DFT results

Calculations on the complex formed by Al-site C and Al-site Zn in alpha-aluminium oxide (lowest-energy structure taken separately for each charge) with DFT-r2SCAN (remark: the supercell may bias an open shell's anisotropy; not checked against measurements) yield a lowest principal value of the elastic dipole (positive if it expands the crystal) (charge -1, Fermi level at the valence band top) of 5.5 eV, a middle principal value of the elastic dipole (positive if it expands the crystal) (charge -1, Fermi level at the valence band top) of 7.7 eV and a highest principal value of the elastic dipole (positive if it expands the crystal) (charge -1, Fermi level at the valence band top) of 9.9 eV.

Calculations on the complex formed by O-site F and a missing O atom in rock-salt magnesium monoxide (most stable configuration on the diffusion path) with DFT-PBEsol (remark: the pair may not be bound; not checked against measurements) yield a lowest principal value of the elastic dipole (positive if it expands the crystal) (charge +3, Fermi level at the valence band top) of 9.2 eV, a middle principal value of the elastic dipole (positive if it expands the crystal) (charge +3, Fermi level at the valence band top) of 11.9 eV and a highest principal value of the elastic dipole (positive if it expands the crystal) (charge +3, Fermi level at the valence band top) of 11.9 eV.

Calculations on the complex formed by Ge-site Ga and Ge-site Si in rutile germanium oxide (P42/mnm, No. 136) (lowest-energy structure taken separately for each charge) with DFT-HSE06 (remark: the supercell may bias an open shell's anisotropy; not checked against measurements) yield a lowest principal value of the elastic dipole (positive if it expands the crystal) (charge 0) of -3.1 eV, a middle principal value of the elastic dipole (positive if it expands the crystal) (charge 0) of -2.1 eV and a highest principal value of the elastic dipole (positive if it expands the crystal) (charge 0) of 1.3 eV.

With DFT-r2SCAN, we obtain for the complex formed by O-site F and Si-site P in zircon (ZrSiO4) (lowest-energy structure taken separately for each charge) (remark: the pair may not be bound; not checked against measurements) a lowest principal value of the elastic dipole (positive if it expands the crystal) (charge +2, Fermi level at the valence band top) of 0.0 eV, a middle principal value of the elastic dipole (positive if it expands the crystal) (charge +2, Fermi level at the valence band top) of 0.2 eV and a highest principal value of the elastic dipole (positive if it expands the crystal) (charge +2, Fermi level at the valence band top) of 4.8 eV.